Simulation summary

[HSE06 ΔSCF on r²SCAN+rVV10 geometries] hydroxylated monoclinic ZrO2(-111), with 4.5 bridging OH per nm², surface Zr atom (bonded to 6 O, and to N of the adsorbate; 1.5 Å below the adsorbate-free surface's top heavy atom) beside intact adsorbed pyridine, coverage 0.75 per nm² (remark: its lab check passed, but had no case like this; less sure for a transition metal in a compound): EB(Zr 3d5/2) − EB(substrate Zr 3d5/2) = -0.22 eV